## bare W(110), imidazole adsorbed, 1.13 nm² cell
transition-state theory on r2SCAN+rVV10 results
Arrhenius desorption activation energy of the intact molecule at 250 °C: 2.84 eV
lg(A/s⁻¹) for desorption of the undissociated molecule, T = 250 °C: 19.1
150 °C rate constant for desorption as the intact molecule, as log10(k/s⁻¹): -14.8
250 °C rate constant for desorption as the intact molecule, as log10(k/s⁻¹): -8.3
350 °C rate constant for desorption as the intact molecule, as log10(k/s⁻¹): -3.9
450 °C rate constant for desorption as the intact molecule, as log10(k/s⁻¹): -0.8

## amorphous SiO2 film surface with an areal OH density of 4.1/nm², Mo(CO)6 adsorbed on a full inhibitor layer of acetic acid (bound by AcOH + OH* → C2H3O2* + H2O; 3.4 per nm²), supercell area of 1.45 nm²
transition-state theory on HSE06-D3(BJ)//r2SCAN+rVV10 results
remark: not checked against measurements; one patch of a glass that a learned potential made; the slab has a lower form; with estimated vibrations
Arrhenius desorption activation energy of the intact molecule at 250 °C: 0.62 eV
150 °C rate constant for desorption as the intact molecule, as log10(k/s⁻¹): 9.0
250 °C rate constant for desorption as the intact molecule, as log10(k/s⁻¹): 10.4
350 °C rate constant for desorption as the intact molecule, as log10(k/s⁻¹): 11.4

## a-Si3N4 slab terminated by NH2 (4.3 nm⁻²) and NH (4.3 nm⁻²), HfCl4 adsorbed on a full inhibitor layer of dichlorodimethylsilane (bound by SiMe2Cl2 + H* → SiC2H6Cl* + HCl; 2.6 per nm²), less one molecule per cell,, supercell area of 1.16 nm²
transition-state theory on ωB97M-V//r2SCAN+rVV10 results
remark: not checked against measurements; one patch of a glass that a learned potential made; the slab has a lower form; with estimated vibrations
Arrhenius desorption activation energy of the intact molecule at 250 °C: 1.85 eV
150 °C rate constant for desorption as the intact molecule, as log10(k/s⁻¹): -3.3
250 °C rate constant for desorption as the intact molecule, as log10(k/s⁻¹): 1.0
350 °C rate constant for desorption as the intact molecule, as log10(k/s⁻¹): 3.8

## amorphous Al2O3 film surface with an areal OH density of 7.2/nm², Mo(C6H6)2 adsorbed on a full inhibitor layer of (dimethylamino)trimethylsilane (bound by SiMe3(NMe2) + H* → SiC3H9* + C2H7N; 2.7 per nm²), supercell area of 1.11 nm²
transition-state theory on optB88-vdW//r2SCAN+rVV10 results
remark: not checked against measurements; a structure isn't fully relaxed; one patch of a glass that a learned potential made; the slab has a lower form; with estimated vibrations
Arrhenius desorption activation energy of the intact molecule at 250 °C: 0.71 eV
150 °C rate constant for desorption as the intact molecule, as log10(k/s⁻¹): 7.9
250 °C rate constant for desorption as the intact molecule, as log10(k/s⁻¹): 9.6
350 °C rate constant for desorption as the intact molecule, as log10(k/s⁻¹): 10.7

## clean (0001) facet of Ru, bis(ethylcyclopentadienyl)ruthenium adsorbed on a full inhibitor layer of ethanol (bound by EtOH → C2H5O* + ½ H2; 5.7 per nm²), less one molecule per cell,, supercell area of 1.57 nm²
transition-state theory on r2SCAN+rVV10 results
remark: not checked against measurements; with estimated vibrations
Arrhenius desorption activation energy of the intact molecule at 250 °C: 0.60 eV
lg(A/s⁻¹) for desorption of the undissociated molecule, T = 250 °C: 18.2
150 °C rate constant for desorption as the intact molecule, as log10(k/s⁻¹): 11.1
250 °C rate constant for desorption as the intact molecule, as log10(k/s⁻¹): 12.5